Computed values

Compound; Symmetry; System; Theory; Remark; Result
Mo2GaC MAX phase; P63/mmc; -1% biaxial strain in the (0001) plane; r²SCAN; without LO-TO splitting; maximum zone-center phonon frequency (no LO-TO splitting) 629 1/cm
tetragonal SrCu2SiS4; No. 121; under biaxial strain of +3.6% in the (001) plane; r²SCAN; -; V/N 20.0 Å3/atom
cubic Ba2Rh; No. 225; -; PET-OMat-S (machine-learned potential); -; V/N 37.3 Å3/atom
cubic MgLu3N; No. 221; -; PET-OMAD-S (machine-learned potential); -; "aggregate compressional wave velocity VP 4.189 km/s; transverse wave speed cT in a polycrystalline solid 2.454 km/s; ΘD (elastic) 296.8 K"